amorphous InGaZnO4 cooled from the melt at 270 K/ps, Ga atom (bonded to 4 O at 1.81 to 1.86 Å), no defects, quench #6 | LAK on r²SCAN geometries (remark: such values missed their lab check; a learned potential made the glass) | ⁷¹Ga quadrupole coupling constant (C_Q): 15.3 MHz